Relaxed structures from a DFT study of Be on Al's site in Al7BN8 (Cm)

They can include metastable forms and reference structures, such as a clean host or a free molecule. Learned potentials proposed many of the starting structures, and made any amorphous part.

A periodic cell (Al41B6BeN48, charge +3, atomic moments summing to 1.4 μB), relaxed in r2SCAN with forces of up to 0.19 eV/Å left:
96
Lattice="9.7657 0 0.0055 4.8829 -9.1373 0.0027 -0.0177 0 -10.5579" pbc="T T T"
N 8.043 -9.127 -10.535
Al 9.911 -9.134 -10.531
Al 5.057 -6.083 -10.543
Al 9.79 -6.086 -10.534
N 12.933 -6.11 -10.469
N 8.034 -3.078 -10.537
Al 12.33 -7.679 -9.78
Al 7.418 -7.644 -9.661
Al 7.339 -1.608 -9.705
Al 2.508 -1.468 -9.655
N 5.555 -7.621 -9.628
N 10.484 -7.596 -9.587
Al 2.483 -4.603 -9.622
Al 7.375 -4.556 -9.648
N 10.382 -4.585 -9.608
N 5.484 -4.538 -9.623
N 5.482 -1.555 -9.649
N 10.389 -1.491 -9.631
Be 5.203 -7.34 -8.097
Al 9.653 -1.64 -7.982
N 13.328 -8.248 -7.883
Al 4.947 -4.6 -7.855
Al 9.802 -4.512 -7.859
Al 5.011 -1.55 -7.879
N 8.019 -7.769 -7.775
Al 9.95 -7.574 -7.831
N 7.903 -4.493 -7.788
N 7.803 -1.826 -7.812
N 3.078 -1.31 -7.774
N 2.996 -4.649 -7.715
N 14.378 -8.858 -7.352
N 5.519 -6.168 -7.067
B 7.903 -9.105 -7.004
N 10.441 -9.135 -6.983
Al 7.37 -6.12 -6.977
N 10.628 -6.002 -6.955
N 5.663 -3.087 -6.995
B 7.291 -3.139 -7.008
N 10.401 -2.962 -6.997
Al 2.479 -2.933 -6.948
Al 7.323 -0.318 -6.857
B 12.081 -5.629 -6.729
N 7.902 -9.112 -5.469
N 12.721 -6.019 -5.403
N 7.839 -3.052 -5.39
Al 4.878 -6.084 -5.332
N 7.993 -6.085 -5.26
Al 9.734 -3.021 -5.263
Al 9.825 -9.123 -5.22
Al 14.602 -9.087 -5.155
Al 9.847 -6.055 -5.197
Al 4.985 -3.055 -5.238
N 3.11 -3.013 -5.24
N 7.898 -0.016 -5.174
N 5.478 -7.58 -4.4
Al 7.373 -7.567 -4.372
N 5.475 -4.61 -4.37
Al 7.357 -4.603 -4.354
Al 2.495 -1.521 -4.366
N 10.37 -1.482 -4.409
N 10.359 -7.602 -4.337
Al 12.215 -7.602 -4.328
Al 2.486 -4.467 -4.29
N 10.375 -4.506 -4.341
N 5.468 -1.507 -4.339
Al 7.334 -1.545 -4.288
Al 4.967 -7.61 -2.578
Al 4.97 -4.559 -2.576
Al 9.835 -4.577 -2.556
Al 4.946 -1.535 -2.552
Al 9.851 -1.496 -2.576
N 12.819 -7.723 -2.516
Al 9.841 -7.593 -2.548
N 7.927 -7.49 -2.536
N 7.924 -4.713 -2.52
N 3.051 -4.428 -2.48
N 3.033 -1.637 -2.522
N 7.936 -1.414 -2.506
N 5.563 -9.122 -1.725
Al 7.4 -9.125 -1.703
N 10.613 -9.134 -1.729
N 5.73 -6.089 -1.744
B 7.358 -6.092 -1.734
N 10.451 -6.085 -1.691
Al 12.291 -6.083 -1.67
Al 7.394 -3.071 -1.697
B 2.456 -3.038 -1.716
N 5.554 -3.048 -1.712
N 10.604 -3.032 -1.748
B 7.355 -0.031 -1.738
N 7.914 -0.065 -0.158
N 7.912 -6.102 -0.106
N 2.982 -3.044 -0.087
Al 4.937 -9.125 -0.004
Al 4.877 -3.059 -0.007
Al 9.926 -3.053 0.001

A periodic cell (Al41B6BeN48, atomic moments summing to 0.7 μB), relaxed in r2SCAN with forces of up to 0.22 eV/Å left:
96
Lattice="9.7657 0 0.0055 4.8829 -9.1373 0.0027 -0.0177 0 -10.5579" pbc="T T T"
Al 9.752 -6.086 -10.55
Al 4.884 -9.122 -10.516
N 8.014 -9.132 -10.529
Al 5.014 -6.107 -10.496
N 12.902 -6.076 -10.53
N 8.015 -3.046 -10.532
Al 9.893 -3.04 -10.532
Al 5.008 0.001 -10.533
Al 12.259 -7.567 -9.685
Al 7.364 -7.648 -9.637
N 10.377 -7.585 -9.629
Al 2.488 -4.589 -9.645
N 10.372 -4.591 -9.629
N 5.488 -4.539 -9.634
Al 7.365 -4.533 -9.642
Al 7.377 -1.555 -9.645
Al 2.495 -1.488 -9.644
N 5.496 -1.547 -9.637
N 10.382 -1.5 -9.63
N 5.475 -7.643 -9.548
Be 5.389 -7.643 -7.866
Al 9.821 -7.621 -7.855
Al 4.949 -4.633 -7.86
Al 9.822 -4.532 -7.856
Al 4.963 -1.522 -7.858
Al 9.85 -1.496 -7.853
N 7.923 -7.74 -7.797
N 12.565 -7.411 -7.77
N 3.026 -4.686 -7.794
N 7.907 -4.443 -7.793
N 7.924 -1.638 -7.801
N 3.048 -1.398 -7.799
N 5.724 -9.103 -7.034
N 10.432 -9.131 -6.995
N 5.512 -6.191 -7.045
Al 7.365 -6.1 -6.981
N 10.553 -6.074 -7.008
B 12.192 -6.037 -6.974
N 5.702 -3.067 -7.016
B 7.328 -3.055 -6.991
Al 2.498 -3.035 -6.98
N 10.421 -3.026 -6.99
B 2.459 0 -6.999
Al 7.392 -0.022 -6.956
N 7.872 -9.135 -5.393
N 12.738 -6.081 -5.392
N 7.862 -3.042 -5.395
Al 5.032 -9.114 -5.283
Al 9.766 -9.133 -5.271
Al 4.878 -6.122 -5.314
N 8.009 -6.089 -5.255
N 3.137 -3.039 -5.254
Al 5.014 -3.048 -5.255
Al 9.763 -3.035 -5.272
N 12.914 -9.123 -5.246
Al 9.883 -6.084 -5.243
Al 7.378 -7.581 -4.361
N 10.382 -7.633 -4.352
Al 12.265 -7.636 -4.355
N 5.491 -4.611 -4.372
Al 7.373 -4.599 -4.365
Al 2.499 -4.529 -4.365
N 10.38 -4.536 -4.352
Al 2.496 -1.549 -4.366
N 5.506 -1.494 -4.358
Al 7.389 -1.484 -4.361
N 10.38 -1.531 -4.356
N 5.499 -7.587 -4.345
Al 4.96 -7.623 -2.569
Al 9.846 -7.599 -2.571
Al 4.966 -4.565 -2.58
Al 9.84 -4.572 -2.573
Al 4.963 -1.533 -2.579
Al 9.849 -1.495 -2.57
N 12.808 -7.734 -2.511
N 7.928 -7.486 -2.516
N 7.922 -4.694 -2.519
N 3.046 -4.438 -2.523
N 3.044 -1.643 -2.521
N 7.93 -1.39 -2.514
N 5.549 -9.126 -1.69
Al 7.39 -9.134 -1.695
N 10.598 -9.134 -1.73
B 12.23 -9.134 -1.714
N 5.712 -6.095 -1.716
B 7.339 -6.094 -1.711
N 10.432 -6.084 -1.709
Al 12.275 -6.081 -1.697
B 2.463 -3.043 -1.721
N 5.551 -3.046 -1.719
Al 7.392 -3.044 -1.7
N 10.598 -3.038 -1.735
N 12.763 -9.135 -0.107
N 7.869 -6.094 -0.111
N 2.993 -3.04 -0.122
Al 4.892 -3.047 0

A periodic cell (Al41B6BeN48, charge +2, atomic moments summing to 0.7 μB), relaxed in r2SCAN with forces of up to 0.47 eV/Å left:
96
Lattice="9.7657 0 0.0055 4.8829 -9.1373 0.0027 -0.0177 0 -10.5579" pbc="T T T"
Al 4.925 -9.125 -10.551
N 8.054 -9.129 -10.531
Al 9.928 -9.13 -10.518
Al 5.054 -6.096 -10.536
Al 9.8 -6.097 -10.522
N 12.93 -6.112 -10.462
N 8.029 -3.083 -10.538
Al 9.904 -3.047 -10.548
Al 7.403 -7.65 -9.655
Al 12.394 -7.684 -9.689
Al 7.347 -1.611 -9.688
N 5.558 -7.621 -9.645
N 10.512 -7.596 -9.575
Al 2.481 -4.608 -9.621
Al 7.374 -4.563 -9.647
N 10.38 -4.585 -9.608
N 5.483 -4.539 -9.628
N 5.484 -1.559 -9.648
Al 2.503 -1.467 -9.648
N 10.386 -1.497 -9.619
Be 5.156 -7.45 -8.06
N 13.318 -8.254 -7.86
Al 4.947 -4.62 -7.856
Al 9.797 -4.502 -7.858
Al 5.028 -1.553 -7.872
Al 9.652 -1.576 -7.94
N 8.029 -7.775 -7.775
Al 9.958 -7.583 -7.826
N 7.901 -4.504 -7.79
N 7.796 -1.841 -7.816
N 3.086 -1.317 -7.774
N 2.99 -4.648 -7.716
N 4.731 -8.867 -7.306
N 5.513 -6.174 -7.078
B 7.903 -9.109 -7.006
Al 7.352 -6.134 -6.985
N 10.624 -5.999 -6.953
N 5.659 -3.1 -6.995
B 7.288 -3.138 -7.014
N 10.397 -2.957 -6.998
N 5.563 -0.005 -6.98
Al 2.474 -2.933 -6.949
Al 7.359 -0.283 -6.889
B 12.078 -5.632 -6.73
N 7.907 -9.117 -5.469
N 12.715 -6.02 -5.4
N 7.836 -3.06 -5.383
Al 14.585 -9.087 -5.263
Al 4.878 -6.099 -5.349
N 7.986 -6.092 -5.263
Al 9.73 -3.015 -5.266
Al 9.836 -9.13 -5.223
Al 9.84 -6.057 -5.198
Al 4.981 -3.062 -5.24
N 3.103 -3.016 -5.238
N 7.871 -0.017 -5.166
N 5.466 -7.6 -4.411
Al 7.359 -7.577 -4.38
N 5.469 -4.62 -4.372
Al 7.352 -4.609 -4.357
Al 2.483 -1.519 -4.37
N 10.36 -1.469 -4.421
N 10.353 -7.601 -4.334
Al 12.213 -7.612 -4.326
Al 2.482 -4.474 -4.289
N 10.369 -4.507 -4.339
N 5.461 -1.518 -4.333
Al 7.331 -1.54 -4.295
Al 4.966 -7.623 -2.589
Al 4.966 -4.567 -2.578
Al 9.834 -4.579 -2.553
Al 4.942 -1.539 -2.55
Al 9.846 -1.492 -2.591
N 12.817 -7.728 -2.508
Al 9.838 -7.597 -2.547
N 7.923 -7.497 -2.539
N 7.922 -4.716 -2.521
N 3.046 -4.436 -2.477
N 3.028 -1.64 -2.522
N 7.93 -1.416 -2.504
N 5.562 -9.129 -1.724
Al 7.398 -9.129 -1.696
N 10.61 -9.135 -1.725
N 5.727 -6.094 -1.747
B 7.354 -6.099 -1.733
N 10.448 -6.089 -1.687
Al 12.29 -6.096 -1.656
N 5.55 -3.054 -1.714
Al 7.393 -3.07 -1.696
B 2.451 -3.041 -1.711
N 10.599 -3.031 -1.746
B 7.358 -0.026 -1.725
N 7.918 -6.108 -0.107
N 2.98 -3.046 -0.086
N 7.916 -0.062 -0.144
Al 4.878 -3.06 -0.005

A periodic cell (Al41B6BeN48, charge -1), relaxed in r2SCAN with forces of up to 0.18 eV/Å left:
96
Lattice="9.7657 0 0.0055 4.8829 -9.1373 0.0027 -0.0177 0 -10.5579" pbc="T T T"
Al 0.009 0 -10.553
Al 5.006 -6.09 -10.527
Al 9.757 -6.137 -10.546
N 12.891 -6.103 -10.523
Al 4.873 -3 -10.548
N 8.008 -3.035 -10.524
Al 9.889 -3.048 -10.524
N 3.176 -0.001 -10.533
Be 4.96 0 -10.502
Al 7.41 -7.668 -9.652
N 10.339 -7.651 -9.658
Al 12.204 -7.611 -9.662
Al 2.527 -1.47 -9.655
N 5.455 -1.484 -9.661
Al 7.319 -1.529 -9.664
N 5.513 -7.635 -9.633
Al 2.487 -4.607 -9.649
N 10.368 -4.609 -9.633
N 5.485 -4.528 -9.636
Al 7.37 -4.533 -9.647
N 10.395 -1.502 -9.63
Al 9.834 -7.651 -7.884
Al 4.951 -7.602 -7.866
Al 4.952 -4.57 -7.858
Al 9.835 -4.568 -7.854
Al 4.953 -1.486 -7.887
Al 9.834 -1.536 -7.862
N 7.913 -7.747 -7.785
N 12.795 -7.493 -7.802
N 3.033 -4.691 -7.801
N 7.917 -4.449 -7.798
N 7.912 -1.648 -7.804
N 3.032 -1.394 -7.788
N 5.697 -9.136 -7.012
N 5.537 -6.088 -6.994
Al 7.381 -6.099 -6.98
N 10.583 -6.105 -7.013
B 12.214 -6.103 -6.999
Al 2.497 -3.041 -6.981
N 5.699 -3.031 -7.015
B 7.331 -3.037 -7.001
N 10.419 -3.049 -6.991
B 2.454 -0.002 -7
N 5.541 0.001 -6.973
Al 7.38 -0.001 -6.976
N 12.744 -6.098 -5.395
N 7.861 -3.042 -5.398
N 2.979 -0.001 -5.385
Al 4.88 -6.094 -5.276
N 8.018 -6.091 -5.251
N 3.135 -3.047 -5.253
Al 9.762 -3.044 -5.272
Al 0.133 0 -5.255
Al 4.879 0 -5.261
Al 9.896 -6.102 -5.249
Al 5.014 -3.036 -5.25
N 8.019 -0.001 -5.246
N 5.501 -7.588 -4.351
Al 7.386 -7.582 -4.35
N 5.497 -4.593 -4.357
Al 7.379 -4.599 -4.363
Al 2.497 -4.541 -4.366
N 10.38 -4.545 -4.354
Al 2.502 -1.557 -4.353
Al 7.378 -1.491 -4.35
N 10.378 -7.642 -4.33
Al 12.26 -7.648 -4.348
N 5.496 -1.494 -4.332
N 10.383 -1.549 -4.349
Al 4.957 -7.629 -2.57
Al 4.961 -4.553 -2.572
Al 9.844 -4.584 -2.57
Al 9.842 -1.508 -2.567
N 12.808 -7.735 -2.512
Al 9.855 -7.631 -2.524
N 7.927 -7.483 -2.509
N 7.928 -4.687 -2.523
N 3.046 -4.453 -2.526
N 3.043 -1.657 -2.512
Al 4.972 -1.506 -2.526
N 7.927 -1.406 -2.514
N 5.712 -6.092 -1.733
B 7.345 -6.103 -1.708
N 10.435 -6.088 -1.708
Al 12.274 -6.094 -1.693
B 2.462 -3.037 -1.71
N 5.551 -3.049 -1.71
Al 7.39 -3.046 -1.694
N 10.594 -3.044 -1.729
N 0.685 0.001 -1.717
Al 2.538 -0.001 -1.673
N 5.709 0.001 -1.665
B 7.304 -0.002 -1.665
N 7.871 -6.087 -0.119
N 2.987 -3.053 -0.122
N 7.907 -0.002 -0.111

A periodic cell (Al41B6BeN48, charge +1), relaxed in r2SCAN with forces of up to 0.46 eV/Å left:
96
Lattice="9.7657 0 0.0055 4.8829 -9.1373 0.0027 -0.0177 0 -10.5579" pbc="T T T"
Al 5.023 -6.079 -10.521
Al 9.79 -6.129 -10.524
N 12.91 -6.114 -10.52
Al 9.907 -3.059 -10.518
Al 4.907 -3.009 -10.526
N 8.027 -3.025 -10.523
Al 0.087 0 -10.545
Be 5.09 0 -10.275
N 5.584 -7.644 -9.659
Al 7.477 -7.611 -9.705
Al 2.595 -1.528 -9.707
N 10.467 -1.493 -9.656
N 10.382 -7.656 -9.616
Al 12.249 -7.598 -9.642
Al 2.511 -4.614 -9.644
N 10.392 -4.612 -9.622
N 5.51 -4.526 -9.624
Al 7.394 -4.525 -9.641
N 5.499 -1.481 -9.618
Al 7.366 -1.541 -9.645
Al 4.988 -7.604 -7.875
Al 9.871 -1.534 -7.872
N 7.939 -7.756 -7.839
Al 9.861 -7.647 -7.838
N 12.829 -7.508 -7.806
N 3.049 -4.707 -7.8
Al 4.969 -4.565 -7.845
Al 9.853 -4.571 -7.842
N 7.933 -4.433 -7.797
N 7.944 -1.633 -7.809
Al 4.979 -1.49 -7.841
N 3.057 -1.384 -7.841
N 5.552 -6.089 -7
Al 7.395 -6.088 -7.008
N 10.598 -6.111 -6.988
B 12.222 -6.104 -6.989
Al 2.511 -3.051 -7.011
N 5.715 -3.025 -6.99
B 7.339 -3.037 -6.991
N 10.434 -3.048 -6.997
N 0.833 0.001 -7.03
B 2.457 -0.001 -7.032
Al 7.394 -0.001 -6.968
N 5.552 0 -6.929
N 12.728 -6.113 -5.38
N 7.844 -3.027 -5.382
N 2.973 -0.001 -5.41
Al 4.86 -6.08 -5.293
N 8.028 -6.083 -5.282
N 3.145 -3.055 -5.285
Al 9.743 -3.058 -5.289
Al 0.104 0 -5.279
Al 9.903 -6.114 -5.223
Al 5.021 -3.023 -5.224
Al 4.869 0 -5.22
N 7.996 -0.001 -5.231
N 5.467 -7.584 -4.39
Al 7.335 -7.559 -4.437
N 5.487 -4.592 -4.351
Al 7.37 -4.599 -4.378
Al 2.487 -4.541 -4.381
Al 2.451 -1.58 -4.44
N 10.349 -1.553 -4.387
Al 12.246 -7.665 -4.325
N 10.371 -4.546 -4.348
Al 7.363 -1.475 -4.328
N 10.349 -7.666 -4.218
N 5.465 -1.47 -4.221
Al 5.056 -7.587 -2.594
N 7.762 -7.393 -2.589
Al 9.827 -4.606 -2.57
Al 4.945 -4.531 -2.572
N 2.877 -1.746 -2.592
Al 9.94 -1.55 -2.591
N 12.866 -7.799 -2.473
Al 9.618 -7.558 -2.48
N 7.909 -4.659 -2.529
N 3.027 -4.48 -2.532
Al 4.733 -1.58 -2.482
N 7.985 -1.342 -2.475
B 7.297 -6.04 -1.755
B 2.413 -3.101 -1.758
Al 2.52 -0.001 -1.846
N 10.43 -6.128 -1.699
Al 12.276 -6.122 -1.681
N 5.687 -6.041 -1.722
N 10.57 -3.096 -1.72
N 5.546 -3.009 -1.7
Al 7.392 -3.018 -1.683
N 0.688 0.001 -1.732
B 7.913 -0.001 -1.704
N 4.611 0 -1.309
N 3.338 -0.001 -0.188
N 7.959 -0.001 -0.166
N 7.903 -6.067 -0.147
N 3.02 -3.073 -0.149

A periodic cell (Al41B6BeN48, atomic moments summing to 0.7 μB), relaxed in r2SCAN with forces of up to 0.23 eV/Å left:
96
Lattice="9.7657 0 0.0055 4.8829 -9.1373 0.0027 -0.0177 0 -10.5579" pbc="T T T"
Al 4.997 -6.087 -10.524
Al 9.746 -6.131 -10.542
N 12.881 -6.109 -10.523
Al 9.88 -3.051 -10.522
Al 4.863 -3.007 -10.545
N 7.999 -3.03 -10.525
N 3.162 -0.001 -10.509
Be 4.807 0 -10.183
N 10.328 -7.663 -9.657
Al 12.206 -7.616 -9.664
N 5.443 -1.475 -9.659
Al 7.323 -1.524 -9.667
N 5.495 -7.637 -9.635
Al 7.38 -7.648 -9.64
Al 2.481 -4.613 -9.644
N 10.362 -4.613 -9.632
N 5.481 -4.524 -9.636
Al 7.364 -4.527 -9.641
Al 2.498 -1.492 -9.642
N 10.379 -1.501 -9.632
Al 4.944 -7.603 -7.863
Al 9.83 -7.637 -7.859
Al 4.946 -4.578 -7.858
Al 9.83 -4.561 -7.854
Al 4.947 -1.501 -7.86
Al 9.826 -1.535 -7.859
N 7.913 -7.741 -7.788
N 12.789 -7.496 -7.809
N 3.029 -4.698 -7.799
N 7.912 -4.441 -7.795
N 7.905 -1.643 -7.813
N 3.03 -1.399 -7.789
N 5.697 -9.136 -7.014
N 5.535 -6.091 -6.993
Al 7.377 -6.092 -6.978
N 10.582 -6.097 -7.013
B 12.213 -6.098 -7.004
Al 2.494 -3.047 -6.981
N 5.699 -3.039 -7.016
B 7.33 -3.044 -7.006
N 10.417 -3.046 -6.989
B 2.446 -0.002 -7.001
N 5.534 0.001 -6.973
Al 7.375 -0.001 -6.982
N 12.744 -6.099 -5.393
N 7.86 -3.042 -5.396
N 2.98 -0.001 -5.39
Al 4.879 -6.093 -5.276
Al 9.899 -6.091 -5.253
N 3.138 -3.048 -5.251
Al 5.015 -3.047 -5.256
Al 9.76 -3.045 -5.273
Al 0.134 0 -5.259
Al 4.876 -0.001 -5.261
N 8.021 0 -5.255
N 8.021 -6.091 -5.25
N 5.508 -7.588 -4.358
Al 7.386 -7.584 -4.359
Al 12.272 -7.648 -4.356
N 5.499 -4.595 -4.353
Al 7.381 -4.599 -4.361
Al 2.5 -4.542 -4.364
Al 2.502 -1.555 -4.363
Al 7.391 -1.49 -4.359
N 10.39 -1.549 -4.355
N 10.385 -7.641 -4.334
N 10.383 -4.542 -4.35
N 5.504 -1.497 -4.336
Al 4.995 -7.624 -2.575
Al 9.825 -7.556 -2.563
Al 4.965 -4.564 -2.57
Al 9.847 -4.573 -2.568
Al 4.942 -1.581 -2.567
Al 9.879 -1.513 -2.571
N 12.851 -7.73 -2.524
N 7.932 -7.488 -2.509
N 7.931 -4.69 -2.515
N 3.049 -4.448 -2.517
N 3.049 -1.651 -2.514
N 7.968 -1.407 -2.524
N 10.709 -9.136 -1.872
N 5.581 -9.136 -1.708
N 5.717 -6.087 -1.724
B 7.345 -6.083 -1.701
N 10.438 -6.081 -1.698
Al 12.281 -6.096 -1.696
B 2.462 -3.058 -1.704
N 5.555 -3.055 -1.702
Al 7.398 -3.043 -1.698
N 10.6 -3.049 -1.722
Al 2.545 -0.001 -1.671
B 7.419 -0.004 -1.724
N 7.865 -6.084 -0.115
N 2.983 -3.057 -0.117
N 7.891 -0.002 -0.149
Al 0.023 -0.001 0.001

A periodic cell (Al41B6BeN48, atomic moments summing to 0.7 μB), relaxed in r2SCAN with forces of up to 0.16 eV/Å left:
96
Lattice="9.7657 0 0.0055 4.8829 -9.1373 0.0027 -0.0177 0 -10.5579" pbc="T T T"
Al 9.83 -9.102 -10.53
N 7.955 -9.032 -10.516
Al 5.012 -6.08 -10.548
N 12.893 -6.082 -10.537
N 7.996 -3.046 -10.542
Al 9.875 -3.039 -10.538
Be 7.202 -7.598 -10.102
N 5.569 -7.619 -9.671
Al 12.247 -7.574 -9.654
Al 2.472 -4.589 -9.663
Al 7.351 -4.555 -9.673
N 10.352 -4.598 -9.651
N 5.461 -1.521 -9.65
Al 7.351 -1.549 -9.663
N 10.365 -7.576 -9.631
N 5.471 -4.524 -9.648
N 10.353 -1.486 -9.639
Al 2.467 -1.419 -9.647
Al 4.988 -7.607 -7.907
Al 9.879 -7.637 -7.858
Al 4.936 -4.577 -7.874
Al 9.827 -4.558 -7.871
Al 4.947 -1.509 -7.867
Al 9.819 -1.54 -7.865
N 12.816 -7.495 -7.817
N 3.02 -4.693 -7.811
N 7.911 -4.452 -7.824
N 7.902 -1.656 -7.811
N 3.028 -1.396 -7.798
N 7.964 -7.806 -7.539
N 5.528 -6.091 -7.013
Al 7.35 -6.051 -6.979
N 10.584 -6.089 -7.021
B 12.222 -6.086 -7.008
Al 2.485 -3.047 -6.99
N 5.692 -3.045 -7.026
B 7.321 -3.039 -7.012
N 10.411 -3.048 -7
N 0.812 -0.007 -7.025
B 2.437 -0.049 -6.973
N 5.549 -0.01 -6.988
Al 7.39 0 -6.992
N 12.738 -6.089 -5.405
N 7.854 -3.045 -5.413
N 2.981 -0.009 -5.377
Al 5.005 -9.136 -5.264
Al 4.868 -6.092 -5.294
N 8.016 -6.091 -5.267
Al 9.897 -6.088 -5.262
N 3.126 -3.043 -5.263
Al 5.005 -3.045 -5.265
Al 9.753 -3.046 -5.282
Al 4.884 -0.004 -5.27
N 8.014 0 -5.262
N 5.489 -7.585 -4.373
Al 7.369 -7.578 -4.366
N 10.377 -7.635 -4.362
Al 12.257 -7.645 -4.371
N 5.488 -4.594 -4.373
Al 7.369 -4.595 -4.376
Al 2.489 -4.535 -4.372
N 10.374 -4.541 -4.362
Al 2.485 -1.566 -4.355
N 5.493 -1.502 -4.357
Al 7.373 -1.49 -4.372
N 10.371 -1.548 -4.36
Al 4.946 -7.616 -2.592
Al 9.832 -7.597 -2.585
Al 9.836 -4.575 -2.58
Al 4.946 -4.547 -2.591
Al 4.954 -1.523 -2.577
Al 9.828 -1.506 -2.58
N 12.793 -7.734 -2.525
N 7.917 -7.483 -2.54
N 7.918 -4.68 -2.54
N 3.03 -4.436 -2.526
N 3.034 -1.639 -2.516
N 7.913 -1.393 -2.526
N 5.693 -6.079 -1.763
N 5.535 -9.129 -1.734
Al 7.376 -9.122 -1.709
N 10.578 -9.124 -1.727
B 12.215 -9.129 -1.714
B 7.328 -6.079 -1.738
N 10.418 -6.089 -1.714
Al 12.261 -6.085 -1.701
B 2.446 -3.03 -1.716
N 5.535 -3.039 -1.722
Al 7.375 -3.042 -1.708
N 10.582 -3.036 -1.739
N 7.827 -6.107 -0.165
N 12.756 -9.127 -0.125
N 2.968 -3.011 -0.121
Al 4.9 -9.117 -0.005
Al 9.72 -6.103 -0.003
Al 4.868 -3.027 -0.006
